With SCAN, we obtain for a sheet of TiS2 (P-3m1) (5 layers) an electronic DOS in a window of about ±0.2 eV centered on the Fermi energy of 0.082 states/eV per atom.